LDA gives LaLuAl2O6 (I-42m) a cell length a of 5.199 Å, a unit-cell parameter c of 7.477 Å, a ρ_calc of 7.622 g/cc and an avg. NN distance rNN of 1.974 Å.
rev-vdW-DF2 predicts that PbSiCSn (P3m1, #156) has a cell length a of 3.252 Å, a unit-cell parameter c of 26.85 Å, a ρ_calc of 7.417 g/cc and an avg. NN distance rNN of 2.350 Å.